First-principles data

Q: What does r2SCAN give for NbS3-I in P-1?
A: The net magnetic moment μ is 0.0 μ_B/atom.

Q: What does HSE06 give for monoclinic TiRh3Fe4Zn4O16 in C2/c, monoclinic?
A: The maximum local magnetic moment is 4.05 Bohr magnetons, the saturation magnetization is 0.04 T and the lowest energy among non-FM spin configurations, referenced to FM is -2 meV per magnetic atom.

Task: estimate the the study of doping limits (r2SCAN+rVV10, against HSE06's band edges) result for Cu2InBSe4 in I-4.
Answer: n-type Fermi-level pinning position below the conduction band edge 1.108 eV and p-type doping limit above the VBM -0.29 eV

Task: estimate the HSE06 with spin-orbit coupling where it matters, at 300 K result for orthorhombic Mg2GeSiN4 in Pmn2_1, orthorhombic.
Answer: n-type DOS effective mass md* at the HSE06 level 0.32 m_0

Q: What does r2SCAN give for cubic Ni16Co13 in I-43m, cubic?
A: The crystal density is 9.04 g/cc, the energy above the lowest-energy combination of other phases is 83 meV atom⁻¹, the cohesive energy is 4.63 eV per atom and the density of states at the Fermi level is 0.83 per eV per atom.

Task: estimate the r2SCAN result for orthorhombic Al4Tm3 in Immm, orthorhombic.
Answer: modulus of rigidity 57 GPa and tensile modulus 136 GPa

Q: What does HSE06 give for KSr2Si4O10F in P-1?
A: The computed energy band gap is 6.6 eV.

Task: estimate the HSE06 result for orthorhombic InZnKSe3 in Cmcm, orthorhombic.
Answer: computed energy band gap 1.8 eV